Computed values

LaIrZn (P31m), gallium at the zinc position (Ga_Zn), substituted fraction x = 1/9; HSE06 hybrid DFT (remark: doubtful: it includes the strain energy of another functional's geometry); energy of substitution: -0.6 eV
Mg4In3 (P63/m), Pb substituting for Mg (next to 9 In and 3 Mg), 1 in 16; mBEEF (remark: doubtful: it includes the strain energy of another functional's geometry); energy of substitution: 0.5 eV
W3VS7Se (P3m1), bromine at the selenium position (Br_Se), substituted fraction x = 1/4; MACE-MPA-0 (machine-learned potential) (remark: doubtful: it includes the strain energy of another functional's geometry); energy of substitution: 1.0 eV
K2TaSnO6 (Fm-3m), Ge substituting for Sn, 1 in 4; vdW-DF-cx (remark: doubtful: it includes the strain energy of another functional's geometry); energy of substitution: 0.5 eV
SrCaAl4O8 (Imm2), nitrogen at the oxygen position (N_O) (site 1 of 3), substituted fraction x = 1/24; optPBE-vdW (remark: doubtful: it includes the strain energy of another functional's geometry); energy of substitution: 5.5 eV
HfZr5TiN7 (Cm), chlorine at the nitrogen position (Cl_N) (site 2 of 7), substituted fraction x = 1/21; MACE-MPA-0 (machine-learned potential); energy of substitution: 2.9 eV
ZnInAlTe4 (I-4), lead at the indium position (Pb_In), substituted fraction x = 1/8; HSE06 hybrid DFT (remark: doubtful: it includes the strain energy of another functional's geometry); energy of substitution: 1.2 eV
MgTi3C (Pm-3m), lead at the magnesium position (Pb_Mg), substituted fraction x = 1/7; MS0 (remark: doubtful: it includes the strain energy of another functional's geometry); energy of substitution: -1.2 eV
Ga3Al5N7As (Cm), zinc at the gallium position (Zn_Ga) (site 1 of 3), substituted fraction x = 1/6; optB88-vdW (remark: doubtful: it includes the strain energy of another functional's geometry); energy of substitution: -0.1 eV
La2Ru3CoGa4 (C222), Ir substituting for Ru (site 2 of 3), 1 in 9; HSE06 hybrid DFT; energy of substitution: -1.0 eV
La3MnAlS7 (P63), lutetium at the lanthanum position (Lu_La), substituted fraction x = 1/6; HSE06 hybrid DFT (remark: not the ground state); energy of substitution: 0.9 eV
LTO La2CuO4, lead at the lanthanum position (Pb_La), substituted fraction x = 1/8; SG4 (remark: doubtful: it includes the strain energy of another functional's geometry); energy of substitution: 6.0 eV
Sr9Sn3O2 (P-3m1), germanium at the tin position (Ge_Sn) (site 2 of 2), substituted fraction x = 1/6; HSE06 hybrid DFT (remark: doubtful: it includes the strain energy of another functional's geometry); energy of substitution: 0.7 eV
MgCdSn2As4 (I-4), zinc at the cadmium position (Zn_Cd), substituted fraction x = 1/8; PET-MAD-S 1.6+D3(BJ) (machine-learned potential); energy of substitution: -0.2 eV
VSn2PtSe8 (P2/m), nitrogen at the selenium position (N_Se) (next to 1 Pt and 2 Sn), substituted fraction x = 1/16; rVV10; energy of substitution: 2.4 eV
Ba6Ni5O15 (R32), silver at the nickel position (Ag_Ni) (site 2 of 3), substituted fraction x = 1/5; AM05 (remark: doubtful: it includes the strain energy of another functional's geometry); energy of substitution: 3.3 eV